First-principles data

Q: What does r2SCAN-D4/SMD//B3LYP-D4 with no outer waters give for the aqueous conversion of [Co(C2H7NO)2(H2O)2]²⁺ (octahedral, quartet, ligand bound by 2 alcohol OH and 2 amine N, protonated at coordinated alcohol O ×2) to [Co(C2H7NO)2(H2O)4]²⁺ (octahedral, quartet, ligand bound by 2 amine N, protonated at alcohol O ×2) (balanced by liquid water; ligand, in any protonation state: ethanolamine) (remark: not checked against measurements)?
A: The standard Gibbs energy change at 25 °C is 39.3 kJ/mol.

Q: What does LC-ωPBE-D3(BJ)/SMD//B3LYP-D4 with no outer waters give for the aqueous conversion of [Zr(HPO4)(H2PO4)(OH)(H2O)4] (pentagonal bipyramidal, singlet, ligand bound by 2 phosphoryl O, protonated at phosphoryl O ×3) to [Zr(HPO4)(H2PO4)(OH)(H2O)3] (pentagonal bipyramidal, singlet, ligand bound by 3 phosphoryl O, protonated at phosphoryl O ×3) (balanced by liquid water; ligand, in any protonation state: phosphate) (remark: not checked against measurements)?
A: The standard Gibbs energy change at 25 °C is -18.4 kJ/mol.

Task: estimate the ωB97M-V/SMD//B3LYP-D4 with no outer waters result for the aqueous conversion of [Zr(C2H3O2)(OH)3(H2O)2] (distorted octahedral, singlet, ligand bound by 1 carboxyl O) to [Zr(C2H3O2)(OH)3(H2O)2] (pentagonal bipyramidal, singlet, ligand bound by 2 carboxyl O) (ligand, in any protonation state: acetate) (remark: not checked against measurements).
Answer: standard Gibbs energy change at 25 °C 5.6 kJ/mol

Task: estimate the PBE0-D3(BJ)/SMD//B3LYP-D4 with no outer waters result for the aqueous conversion of [Co(OH)2(H2O)4]⁺ (octahedral, singlet) to [Co(OH)2(H2O)4]⁺ (octahedral, quintet) (remark: not checked against measurements).
Answer: standard Gibbs energy change at 25 °C -29.4 kJ/mol

Task: estimate the r2SCAN-D4/SMD//B3LYP-D4 with no outer waters result for the aqueous conversion of [Sn(HPO4)(H2O)3] (distorted seesaw, singlet, ligand bound by 1 phosphoryl O, protonated at phosphoryl O) to [Sn(HPO4)(H2O)2] (trigonal pyramidal, singlet, ligand bound by 1 phosphoryl O, protonated at phosphoryl O) (balanced by liquid water; ligand, in any protonation state: phosphate) (remark: not checked against measurements).
Answer: standard Gibbs energy change at 25 °C 8.9 kJ/mol

Task: estimate the r2SCAN-D4/SMD//B3LYP-D4 with no outer waters result for the aqueous conversion of [CuO(H2O)4]⁺ (square pyramidal, triplet) to [Cu(OH)2(H2O)3]⁺ (square pyramidal, singlet) (balanced by liquid water) (remark: not checked against measurements).
Answer: standard Gibbs energy change at 25 °C -43.4 kJ/mol

Task: estimate the PBE0-D3(BJ)/SMD//B3LYP-D4 with no outer waters result for the aqueous conversion of [Hg(C3H4N2)(H2O)5]²⁺ (distorted octahedral, singlet, ligand bound by 1 ring N, protonated at ring N) to [Hg(C3H4N2)(H2O)4]²⁺ (square pyramidal, singlet, ligand bound by 1 ring N, protonated at ring N) (balanced by liquid water; ligand, in any protonation state: pyrazole) (remark: not checked against measurements).
Answer: standard Gibbs energy change at 25 °C -8.5 kJ/mol

Q: What does ωB97M-V/SMD//B3LYP-D4 with no outer waters give for the aqueous conversion of [Y(H3SiO4)(H2O)7]²⁺ (dodecahedral, singlet, ligand bound by 1 O, protonated at O ×3) to [Y(H3SiO4)(H2O)6]²⁺ (capped trigonal prismatic, singlet, ligand bound by 1 O, protonated at O ×3) (balanced by liquid water; ligand, in any protonation state: silicate) (remark: not checked against measurements)?
A: The standard Gibbs energy change at 25 °C is 7.5 kJ/mol.

Task: estimate the r2SCAN-D4/SMD//B3LYP-D4 with no outer waters result for the aqueous conversion of [MnF3(H2O)3]⁻ (distorted octahedral, sextet) to [MnF3(H2O)2]⁻ (trigonal bipyramidal, sextet) (balanced by liquid water) (remark: not checked against measurements).
Answer: standard Gibbs energy change at 25 °C -9.0 kJ/mol

Q: What does ωB97M-V/SMD//B3LYP-D4 with 12 explicit outer waters and a learned potential's vibrations give for the aqueous conversion of [MoOCl2(H2O)3] (octahedral, singlet) to [MoCl2(OH)2(H2O)2] (octahedral, triplet) (balanced by liquid water) (remark: not checked against measurements; unsure by about 10 kJ/mol)?
A: The standard Gibbs energy change at 25 °C is 14.0 kJ/mol.

Q: What does LC-ωPBE-D3(BJ)/SMD//B3LYP-D4 with no outer waters give for the aqueous conversion of [Bi(C6H5O7)(H2O)4] (distorted capped trigonal prismatic, singlet, ligand bound by 1 alcohol O and 2 carboxyl O, protonated at carboxyl O) to [Bi(C6H5O7)(H2O)2] (square pyramidal, singlet, ligand bound by 1 alcohol O and 2 carboxyl O, protonated at carboxyl O) (balanced by liquid water; ligand, in any protonation state: citrate) (remark: not checked against measurements)?
A: The standard Gibbs energy change at 25 °C is -12.7 kJ/mol.

Q: What does LC-ωPBE-D3(BJ)/SMD//B3LYP-D4 with no outer waters give for the aqueous conversion of [TaO(C3H7NO2)(OH)3(H2O)] (distorted octahedral, singlet, ligand bound by 1 carboxyl O, protonated at amine N) to [TaO(C3H6NO2)(OH)2] (square pyramidal, singlet, ligand bound by 1 amine N and 1 carboxyl O) (balanced by liquid water; ligand, in any protonation state: L-alaninate) (remark: not checked against measurements)?
A: The standard Gibbs energy change at 25 °C is -4.7 kJ/mol.

Q: What does ωB97M-V/SMD//B3LYP-D4 with no outer waters give for the aqueous conversion of [In(C5H10NO2S)(H2O)4]²⁺ (pentagonal bipyramidal, singlet, ligand bound by 1 amine N, 1 carboxyl O and 1 thioether S) to [In(C5H10NO2S)(H2O)3]²⁺ (octahedral, singlet, ligand bound by 1 amine N, 1 carboxyl O and 1 thioether S) (balanced by liquid water; ligand, in any protonation state: L-methioninate) (remark: not checked against measurements)?
A: The standard Gibbs energy change at 25 °C is -7.9 kJ/mol.

Q: What does LC-ωPBE-D3(BJ)/SMD//B3LYP-D4 with no outer waters give for the aqueous conversion of [Si(OH)3(H2O)2]⁺ (trigonal bipyramidal, singlet) to [Si(OH)3(H2O)]⁺ (tetrahedral, singlet) (balanced by liquid water) (remark: not checked against measurements)?
A: The standard Gibbs energy change at 25 °C is 6.8 kJ/mol.

Q: What does ωB97M-V/SMD//B3LYP-D4 with 12 explicit outer waters and a learned potential's vibrations give for the aqueous conversion of [CaCl(H2O)6]⁺ (pentagonal bipyramidal, singlet) to [CaCl(H2O)5]⁺ (octahedral, singlet) (balanced by liquid water) (remark: not checked against measurements; unsure by about 10 kJ/mol)?
A: The standard Gibbs energy change at 25 °C is 10.0 kJ/mol.

Task: estimate the ωB97M-V/SMD//B3LYP-D4 with no outer waters result for the aqueous conversion of [Hf(HO2)2(OH)2(H2O)2] (distorted pentagonal bipyramidal, singlet, ligand bound by 2 O and 1 OH, protonated at O and coordinated O) to [Hf(HO2)2(OH)2(H2O)] (pentagonal bipyramidal, singlet, ligand bound by 2 O and 2 OH, protonated at coordinated O ×2) (balanced by liquid water; ligand, in any protonation state: peroxide) (remark: not checked against measurements).
Answer: standard Gibbs energy change at 25 °C -6.2 kJ/mol